We ran r²SCAN on LiScSiO4 (space group Pnma) and found that its hole self-trapping energy is 0.81 eV and its depth of the self-trapped hole's level is 2.15 eV.

We ran r²SCAN+rVV10 on GaAlCl6 (space group P-31m) and found that its hole self-trapping energy is 0.77 eV, its depth of the self-trapped hole's level is 2.63 eV and its hole hopping barrier is 0.19 eV.